Calculated properties

Calculations on Ni3H2Se (I4/mmm) with a learned potential, on a structure that the potential relaxed and DFT didn't yield a volume after relaxation with a machine-learning interatomic potential instead of DFT of 9.91 Å³/atom, a formation energy from a machine-learning potential on its own relaxed structure without DFT relaxation of -0.127 eV per atom and a MLP-predicted formation energy with respect to competing phases for a structure relaxed by the MLP only, without DFT of 32 meV/atom.